Computed values

According to vdW-DF-C09, SrH$_{4}$O$_{2}$BrCl (Cm, No. 8) has a formation energy of -1.65 eV per atom.